Computed values

Compound  Space group  Case  Method  Result
monoclinic Mg2CaSrAg2Si2N6  C2, #5  -  PBEsol  me* 0.36 m₀
tetragonal ZnCd6MgS8  P-42m, #111  at 1 GPa  GW (G₀W₀@r2SCAN)  theoretical bandgap energy 2.69 eV
ZnTe  P63mc  +2% biaxial strain in the (0001) plane, other dimensions held  r2SCAN  average in-plane normal stress (+ tensile, − compressive) 2.216 GPa
rhombohedral Ga2In5As7  R3m, #160  -  MACE-MPA-0 (machine-learned potential)  bulk elastic modulus 53 GPa